[r²SCAN] orthorhombic Ga₃NPSb in Imm2, (100) surface, 7.3 Å thick film: surface energy per unit area = 0.46 J m⁻²
[MS-B86bl] rhombohedral Ta₃C₂ in R3̄c, (101̄1) surface, 9.0 Å thick film (remark: doubtful: it includes the strain energy of another functional's geometry): surface energy per unit area = 3.32 J m⁻²
[r2SCAN-L] monoclinic V₅Al₂ in C2/m, (001) surface, 19.9 Å thick film (remark: doubtful: it includes the strain energy of another functional's geometry): surface energy per unit area = 2.54 J m⁻²
[SG4] PtCu4Ga in P-3m1, (11-20) surface, 8.3 Å film (remark: doubtful: it includes the strain energy of another functional's geometry): surface energy per unit area = 1.51 J m⁻²
[r²SCAN] tetragonal Ni₅Zn₂As in I4/mmm, (100) surface, 5.4 Å thick film: surface energy per unit area = 1.78 J m⁻²
[sX-LDA] Sr2Au2PAs in P-6m2, (11-20) surface, 6.6 Å film (remark: doubtful: it includes the strain energy of another functional's geometry): surface energy per unit area = 0.92 J m⁻²
[r²SCAN] RuPtNi2Al4 in P4mm, (110) surface, 6.4 Å film: surface energy per unit area = 1.72 J m⁻²
[HSE06] rhombohedral YRhAl₄Ge₂ in R3̄m, (112̄0) surface, 8.2 Å thick film (remark: doubtful: it includes the strain energy of another functional's geometry): surface energy per unit area = 1.32 J m⁻²
[HISS] V3W2Al in P4/mmm, (101) surface, 11.7 Å film (remark: doubtful: it includes the strain energy of another functional's geometry): surface energy per unit area = 3.28 J m⁻²
[LDA] triclinic FeCo₄Ni₇ in P1̄, (001) surface, 6.0 Å thick film (remark: doubtful: it includes the strain energy of another functional's geometry): surface energy per unit area = 2.91 J m⁻²
[PET-OMat-S (machine-learned potential)] monoclinic MgHf₂S₄ in C2/m, (001) surface, 5.5 Å thick film: surface energy per unit area = 1.54 J m⁻²
[r²SCAN] tetragonal zinc bromide (ZnBr₂) in I4̄2d, (110) surface, 8.2 Å thick film: surface energy per unit area = 0.24 J m⁻²
[PBEsol] rhombohedral Ti₂RhNiSb₂ in R3m, (112̄0) surface, 8.4 Å thick film: surface energy per unit area = 1.45 J m⁻²
[r²SCAN] MnFe4PtNi4 in P4mm, (110) surface, 5.4 Å film: surface energy per unit area = 2.24 J m⁻²
[vdW-DF2] monoclinic Y₃FeAg in P2₁/m, (010) surface, 3.8 Å thick film (remark: doubtful: it includes the strain energy of another functional's geometry): surface energy per unit area = 0.97 J m⁻²
[MACE-MPA-0 (machine-learned potential)] tetragonal RhIn₂ in I4/mcm, (101) surface, 8.6 Å thick film (remark: doubtful: the cells may differ in a second way, such as a distortion that only some of them made, so their differences needn't come from the stated change): surface energy per unit area = 0.78 J m⁻²
[PET-OMat-S (machine-learned potential)] rhombohedral rubidium hydrosulfide (RbHS) in R3m, (112̄0) surface, 7.7 Å thick film: surface energy per unit area = 0.16 J m⁻²
[PBEsol] orthorhombic Co₃Si in Cmcm, (010) surface, 7.3 Å thick film: surface energy per unit area = 2.95 J m⁻²
[HSE06] monoclinic CdHgZn₂Te₄ in Cm, (010) surface, 4.4 Å thick film: surface energy per unit area = 0.15 J m⁻²
[r²SCAN] V3W3N4 in P4mm, (110) surface, 4.1 Å film: surface energy per unit area = 1.60 J m⁻²
[HSE06] tetragonal CaNi₄Sb₂ in I4/mcm, (100) surface, 7.6 Å thick film (remark: doubtful: it includes the strain energy of another functional's geometry): surface energy per unit area = 1.29 J m⁻²
[optB88-vdW] tetragonal ordered Hf₀.₅Zr₀.₅Ga in I4̄m2, (100) surface, 9.6 Å thick film (remark: doubtful: it includes the strain energy of another functional's geometry): surface energy per unit area = 2.13 J m⁻²
[r²SCAN] tetragonal LaTiGe in P4/nmm, (100) surface, 4.1 Å thick film (remark: doubtful: it includes the strain energy of another functional's geometry): surface energy per unit area = 1.19 J m⁻²
[r2SCAN+rVV10] triclinic copper(II) tantalate (CuTa₂O₆) in P1̄, (100) surface, 10.9 Å thick film (remark: not the ground state; doubtful: it includes the strain energy of another functional's geometry): surface energy per unit area = 1.09 J m⁻²